{"compound": "lanthanum rhodium antimonide (LaRhSb2)", "space_group": "P4/nmm, No. 129", "system": "(100)-oriented surface, t_film = 13.1 Å", "method": "PBEsol", "work function [eV]": 3.69}
{"compound": "Co3PtNi2 intermetallic", "space_group": "C2/m, No. 12", "system": "(110)-oriented surface, t_film = 9.7 Å", "method": "HSE12s", "remark": "doubtful: the run may have ended in a false, metastable or unconverged electronic or spin state", "net moment [μB/atom]": 1.53}
{"compound": "scandium aluminum silicide (ScAl2Si)", "space_group": "I-4m2, No. 119", "method": "PET-MAD-S 1.6 (machine-learned potential)", "elastic constant C44 [GPa]": 74.95, "Poisson's ratio (Hill average)": 0.193, "longitudinal speed of sound in a polycrystal [km/s]": 7.575, "transverse speed of sound in a polycrystal [km/s]": 4.672, "elastic Debye temperature [K]": 602.6}
{"compound": "Ba2Sr4Te5S", "space_group": "P-1, No. 2", "method": "HSE12s", "remark": "doubtful", "mean electron mass [m_e]": 0.37}
{"compound": "ScRhNi4 intermetallic", "space_group": "F-43m, No. 216", "system": "neutral Rh vacancy, periodic cell with 24 atoms", "method": "SCAN+rVV10", "density of states within about 0.4 eV of the Fermi level [states/eV per atom]": 1.061, "spin polarisation near the Fermi level [%]": -47.16, "net spin moment of the cell [μB]": 9.241, "largest spin moment on one atom [μB]": 0.662}
{"compound": "RaAs3", "space_group": "C2/m", "system": "Cs substituting for Ra, 1 in 8", "method": "r²SCAN", "substitution energy [eV]": 1.49}
{"compound": "Y4AsSe3", "space_group": "Cmmm, No. 65", "method": "r2SCAN+SOC", "density of states within about 0.4 eV of the Fermi level [states/eV per atom]": 0.419}
{"compound": "lanthanum hafnium oxide (La2HfO5)", "space_group": "Cmcm, No. 63", "system": "neutral H in an interstitial position, periodic cell with 48 atoms", "method": "r2SCAN0", "calculated widest gap near the Fermi level [eV]": 4.191, "calculated gap between filled and empty levels [eV]": 1.464, "net spin moment of the cell [μB]": 1, "largest spin moment on one atom [μB]": 0.065}
{"compound": "tantalum niobium carbide (Ta2Nb4C3)", "space_group": "Cm, No. 8", "system": "neutral Ta vacancy (site 2 of 2), periodic cell with 27 atoms", "method": "r2SCAN+SOC", "density of states within about 0.4 eV of the Fermi level [states/eV per atom]": 0.450}
{"compound": "yttrium platinum telluride (Y5PtTe4)", "space_group": "I4/mmm, No. 139", "method": "PET-OMat-S (machine-learned potential)", "lowest optical phonon at the zone centre (negative if imaginary) [cm⁻¹]": 32.07}
{"compound": "manganese gallium germanide (Mn2Ga2Ge)", "space_group": "P-3m1, No. 164", "system": "(10-10)-oriented surface, t_film = 3.5 Å", "method": "HSE06", "remark": "doubtful: it includes the strain energy of another functional's geometry", "surface energy [J/m2]": 0.86}
{"compound": "Sc2Pd9Te", "space_group": "P4/mmm", "method": "rVV10", "energy of formation [eV/atom]": -0.60}